First-principles data

Crystal & Symmetry & Functional & Result \\
\hline
Er3Ni6Al2 & Im-3m & r²SCAN & permittivity at 633 nm (ε1) -11; permittivity at 633 nm (ε2) 35 \\
LaPd6Ga4 & P-6m2 & r²SCAN & elastic constant (C11) 192 GPa; elastic constant (C12) 114 GPa; elastic constant (C13) 115 GPa; elastic constant (C33) 181 GPa; elastic constant (C44) 50.0 GPa \\
orthorhombic Ti6Mn5Pt & Immm, No. 71 & r²SCAN & states at Fermi level with spin-orbit coupling 0.59 per eV per atom; cohesive energy with spin-orbit coupling 4.41 eV/atom \\
orthorhombic YScPt4Si2 & Amm2, No. 38 & r²SCAN & reflectance (450 nm) 50 %; reflectance (550 nm) 49 %; reflectance (633 nm) 47 %; reflectance (650 nm) 47 % \\
tetragonal MgCo2Ge2 & I4/mmm, No. 139 & r²SCAN & wavelength (dip in reflectance) 540 nm; reflectance (dip in reflectance) 36 % \\
filled skutterudite YRu4P12 & - & r²SCAN & mean Bader charge (Y) 1.90 e; mean Bader charge (Ru) 0.04 e; mean Bader charge (P) -0.17 e \\
rhombohedral Sc2Hf2Zr & R-3m, No. 166 & r²SCAN & interband ε2 (3 eV) 12; interband ε2 (5 eV) 6.3 \\
tetragonal SrMnNiAs2 & I-4m2, No. 119 & HSE06 & theoretical band gap 0.0 eV \\
cubic Fe7Co & Im-3m, No. 229 & r²SCAN & permittivity at 633 nm (ε1) -0.76; permittivity at 633 nm (ε2) 18 \\
monoclinic Ag2ZnIn2S5 & Cm, No. 8 & r²SCAN & mean Bader basin volume (Ag) 22.4 Å³; mean Bader basin volume (Zn) 13.6 Å³; mean Bader basin volume (In) 18.9 Å³; mean Bader basin volume (S) 27.7 Å³ \\
monoclinic K2TiS3 & C2/c, No. 15 & r2SCAN+rVV10 & electrons per atom (filled shells, K 3p) 6.0; band centre from the valence band top (filled shells, K 3p) -13.30 eV; electrons per atom (filled shells, Ti 3d) 2.6; electrons per atom (filled shells, S 3p) 4.9; band centre from the valence band top (filled shells, S 3p) -1.92 eV \\
trigonal Ge3Te2Se & P-3m1, No. 164 & HSE06 & theoretical band gap 0.4 eV \\
Sr2Ag9In3 & Cmcm & r²SCAN & electrons per atom (filled shells, Ag 4d) 9.8; band centre from the Fermi level (filled shells, Ag 4d) -4.98 eV; electrons per atom (filled shells, In 5s) 1.5; band centre from the Fermi level (filled shells, In 5s) -5.82 eV; electrons per atom (filled shells, In 5p) 2.9; band centre from the Fermi level (filled shells, In 5p) -2.45 eV \\
rhombohedral Fr2LiGa3F12 & R-3m, No. 166 & r²SCAN & mean Bader charge (Fr) 0.96 e; mean Bader charge (Li) 0.93 e; mean Bader charge (Ga) 2.21 e; mean Bader charge (F) -0.79 e \\
tetragonal RhPtIn4 & P4/mmm, No. 123 & r²SCAN & states at Fermi level with spin-orbit coupling 0.41 per eV per atom \\
trigonal Ta2W & P-3m1, No. 164 & r²SCAN & mean Bader charge (Ta) 0.38 e; mean Bader charge (W) -0.76 e \\
CaSeO4 & P21/c & r²SCAN & electron density of states mass 0.62 m_e; effective density of conduction states at 300 K 1.2e+19 per cm³; distance to the next conduction band 0.98 eV; hole mass 10 m_e; hole density of states mass 10 m_e; effective density of valence states at 300 K 8.5e+20 per cm³ \\
tetragonal Nb5Ga3 & I4/mcm, No. 140 & r²SCAN & mean interband ε2 from 800 to 2500 nm 40 \\
triclinic C16H16N6O12 & P-1, No. 2 & r2SCAN+rVV10 & electrons per atom (filled shells, N 2p) 2.5; band centre from the valence band top (filled shells, N 2p) -7.27 eV \\
monoclinic NaH2ICl8 & C2/m, No. 12 & r2SCAN+rVV10 & nearest neighbours (H–Cl) 1.30 Å; nearest neighbours (I–Cl) 2.48 Å; nearest neighbours (Na–Cl) 2.76 Å \\
Sr4MgRh3O12 & Im-3m & r²SCAN & bulk modulus 152 GPa \\
triclinic C6H16B10 & P-1, No. 2 & HSE06 & theoretical band gap 5.4 eV \\
monoclinic Ag4Cu2F9 & C2/c, No. 15 & r2SCAN+U & electrons per atom (filled shells, Ag 4d) 9.8; band centre from the Fermi level (filled shells, Ag 4d) -1.53 eV; electrons per atom (filled shells, Cu 3d) 9.1; band centre from the Fermi level (filled shells, Cu 3d) -3.69 eV; electrons per atom (filled shells, F 2p) 5.7; band centre from the Fermi level (filled shells, F 2p) -3.94 eV \\
monoclinic HfVO4F & C2/m, No. 12 & r²SCAN & electron mass (along [10−1]) 1.1 m_e; electron mass (along b) 2.0 m_e; electron mass (at 19° from [101]) 3.4 m_e \\
trigonal YAgSe2 & P-3m1, No. 164 & r²SCAN & volume 24 Å³ per atom \\
orthorhombic Ag2BiSbS4 & Imma, No. 74 & r²SCAN & distance to the next valence band 0.00 eV \\
trigonal Sr3Ti2RuO9 & P-3m1, No. 164 & r²SCAN & net magnetic moment 0.1 μB per atom \\
rhombohedral Li8PuO6 & R-3, No. 148 & r2SCAN+U & volume 10 Å³ per atom \\
orthorhombic Pd5AuIn2 & Pbam, No. 55 & r²SCAN & mean Bader basin volume (Pd) 16.5 Å³; mean Bader basin volume (Au) 18.6 Å³; mean Bader basin volume (In) 14.7 Å³ \\
TiNiRuAl & F-43m & r²SCAN & shear modulus 89.2 GPa; Young's modulus 232 GPa; Poisson ratio 0.30; density 7.34 g/cm³; hydrostatic bulk modulus 197 GPa; universal anisotropy index 0.59 \\
Ca3UP4 & P2/c & r²SCAN & mean Bader basin volume (Ca) 13.9 Å³; mean Bader basin volume (U) 19.3 Å³; mean Bader basin volume (P) 32.5 Å³ \\
Fe2Mo2O7(SeO3)2·H2O & C2/c & r2SCAN+U & mean Bader basin volume (Fe) 7.7 Å³; mean Bader basin volume (Mo) 9.4 Å³; mean Bader basin volume (H) 1.9 Å³; mean Bader basin volume (Se) 16.5 Å³; mean Bader basin volume (O) 14.4 Å³ \\